First-principles data

bare TiN(100) slab, reaction Ru(C6H6)(chd) → Ru(chd)* + C6H6* (Ru(C6H6)(chd) = (benzene)(1,3-cyclohexadiene)ruthenium) at a full inhibitor layer of acetic acid (bound by AcOH → C2H3O2* + ½ H2; 5.6 per nm²), less one molecule per cell,, 1.78 nm² supercell; r2SCAN+rVV10 (remark: not checked against measurements; from a constrained structure, not a true saddle); transition-state energy (relative to the separated reactants) -0.24 eV; shift of the transition-state energy by the inhibitor (inhibited less uninhibited surface, each at its best site) 0.73 eV
a-InZnO (In:Zn = 1:1), O atom (bonded to 1 In and 3 Zn; 3.83 Å from the defect) at interstitial H (charge -1; as a hydroxyl; nearest metals Zn at 2.4 Å, Zn at 2.4 Å, Zn at 2.5 Å, In at 2.7 Å and In at 3.0 Å); HSE06 on r2SCAN geometries (remark: such values missed their lab check; a learned potential made the glass; it may ionize in a larger cell; metals trap two of the electrons, and in HSE06 such forms are almost never as stable as charge +1); quadrupole coupling C_Q of ¹⁷O -2.26 MHz
SiH2Cl2 adsorbed on Si-terminated C49-TiSi2(021) (axes a < c < b); rev-vdW-DF2 (remark: this method missed its lab check on binding energies; some starts fell apart, so it may be short-lived); harmonic free energy of adsorption at 10 Pa (200 °C) 0.83 eV; harmonic free energy of adsorption at 10 Pa (300 °C) 1.05 eV; harmonic free energy of adsorption at 10 Pa (400 °C) 1.28 eV
an adlayer of C6H6 on Mo(321), 1.11 nm² cell; rev-vdW-DF2 (remark: not checked against measurements); mean adsorption energy per adsorbate (negative if bound) (0.9 per nm²) -2.47 eV; mean adsorption energy per adsorbate (negative if bound) (1.8 per nm²) -2.44 eV; mean adsorption energy per adsorbate (negative if bound) (2.7 per nm²) -1.99 eV; mean adsorption energy per adsorbate (negative if bound) (3.6 per nm²) -1.45 eV
MeCHO adsorbed on Si(100)-(2×1), with one H on each dimer atom, molecular adsorption, coverage 0.85 nm⁻²; HSE06-D3//r2SCAN+rVV10 (remark: not checked against measurements; at best metastable, as a reacted form is lower in r2SCAN+rVV10); adsorption energy (negative if bound) -0.31 eV
a Ga dangling bond (backed by two As and one O) near the interface of Al2O3 on Ga-terminated GaAs(001), 0.5 Å into the GaAs from interface 2, the lower cation-terminated (001) face of GaAs against Al2O3, total charge 0, reaction: Ga• + HF → Ga-F + H; HSE06 hybrid DFT (remark: one path at one site in one model; the released atom ends up bonded, not free; not checked against measurements); energy of the initial state relative to the neutral dangling bond alone and HF in the gas 0.26 eV; energy of the transition state relative to the neutral dangling bond alone and HF in the gas 0.35 eV; energy of the final state relative to the neutral dangling bond alone and HF in the gas -1.05 eV; reaction energy from separated reactants to separated products 0.51 eV
AlSb in F-43m, slip by 1/2[1-10] on (111), in the shuffle set, under 2% tensile biaxial strain in the plane; LDA on r2SCAN geometries (remark: not checked against measurements); unstable stacking fault energy (relaxed only along the normal) 899 mJ/m²
β-Si3N4(0001) with 6.0 NH2 and 6.0 NH per nm², band of the wag of NH2 bonded to Hf and Si (one mode per cell) at the reacting site after the step N-H* + Hf(NEtMe)4 → N-Hf(NEtMe)3* + HNEtMe, 1.5 nm² cell; r2SCAN+rVV10 (remark: the product may have lower forms); share of the named motion in the band 76 %
gas-phase proton-transfer reaction Zn(CH3)2 + HI → Zn(CH3)I + CH4; transition-state theory with Eckart tunneling on PBE0-D3(BJ)//ωB97X-D3(BJ) (remark: the same calculation in ωB97M-V missed its lab check on rates); log10 of the rate constant in cm³ molecule⁻¹ s⁻¹ (100 °C, high-pressure limit) -14.9; log10 of the rate constant in cm³ molecule⁻¹ s⁻¹ (200 °C, high-pressure limit) -14.4; log10 of the rate constant in cm³ molecule⁻¹ s⁻¹ (300 °C, high-pressure limit) -14.1; log10 of the rate constant in cm³ molecule⁻¹ s⁻¹ (400 °C, high-pressure limit) -13.8
amorphous SiO2 with 4.1 OH/nm², reaction O-H* + Hf(NMe2)4 → O-Hf(NMe2)3* + HNMe2 (Hf(NMe2)4 = tetrakis(dimethylamido)hafnium) at a full inhibitor layer of butanoic acid (bound by nPrCOOH + OH* → C4H7O2* + H2O; 3.4 per nm²), less one molecule per cell,, 1.45 nm² supercell; rev-vdW-DF2//r2SCAN+rVV10 (remark: not checked against measurements; one patch of a glass that a learned potential made; the slab has a lower form); reaction energy (from the separated reactants to the adsorbed products) -2.57 eV; reaction energy (from the separated reactants to the separated products) -1.67 eV
a 5-atom Al cluster on bare GaAs(110), lowest form found, unreacted with the surface; GGA-PBEsol (remark: the same calculation in r2SCAN+rVV10 missed its lab check; may include a change of the surface itself; the flat form isn't level); energy to detach one atom as an isolated adatom 0.62 eV
NbReSi in #46, r²SCAN geometry, c < a < b setting; r2SCAN + Boltzmann transport with a constant mean free path (remark: this method missed its lab check; the mean Hall coefficient's sign depends on the scattering that is assumed; the bands' parts of the mean Hall coefficient nearly cancel, so unequal scattering could change even its sign); ordinary weak-field Hall coefficient at 295 K (negative if electron-like) (field along a) 14.9 ×10⁻¹⁰ m³/C; ordinary weak-field Hall coefficient at 295 K (negative if electron-like) (field along b) -8.14 ×10⁻¹⁰ m³/C; ordinary weak-field Hall coefficient at 295 K (negative if electron-like) (field along c) 5.97 ×10⁻¹⁰ m³/C; ordinary weak-field Hall coefficient at 295 K (negative if electron-like) (averaged over directions) 4.24 ×10⁻¹⁰ m³/C